Calculated properties

C4H5N3Te in P-1 by r2SCAN+D3(BJ) (remark: doubtful) → electron effective mass 1.79 m_e
Sr4PBiS in I4mm, under 1 GPa by r2SCAN → calculated smallest direct gap 1.017 eV
MgNi2Cl6 in C2/m by PBEsol+SOC → magnetic moment 0.44 μB/atom
TaPt6Sn in P4/mmm, -1.5% biaxial strain in the (001) plane by PBEsol → volume 15.6 Å³/atom
Ta2O5 in C2/m, under +4.5% shear between [001] and [010] by HSE06 → onset of strong absorption (10 per μm) 5.205 eV, reflectance at 589 nm 8.624 %, refractive index at 589 nm 1.831, extinction coefficient at 589 nm 0.000, refractive index at 193 nm 2.081, extinction coefficient at 193 nm 0.583 [experiment: unstrained Ta2O5 (phase not stated): refractive index 2.28 (at 400 nm)]
Y2Fe3RuGe4 in C222 by PBEsol → volume 16.0 Å³/atom
Zn8S5Se2Te in P3m1 by PBEsol → calculated band gap 0.15 eV
TiIr4Ge3 in I4/mmm by HISS → calculated band gap 0.00 eV